Calculated properties

At the DFT (r2SCAN) level, an O atom (bonded to 1 In, 1 Ga and 1 Zn; 2.79 Å from the defect) at an O vacancy holding one H (charge +1; as H on metal; the missing O was bonded to 1 In, 1 Ga and 2 Zn; nearest metals Zn at 1.7 Å, Zn at 1.8 Å, Ga at 2.1 Å, In at 3.0 Å and Zn at 3.2 Å) in amorphous InGaZnO4 quenched at 3 K/ps (remark: not checked against measurements; a learned potential made the glass; includes a lasting rearrangement of the glass; without the cell's charged background, about 0.2 eV higher per unit of positive charge; with the core hole its sign may differ) shows an initial-state O 1s binding energy relative to the average for oxygen in the defect-free film of 0.04 eV and an initial-state oxygen 1s core-electron binding energy minus that of the same atom without the defect of 0.30 eV.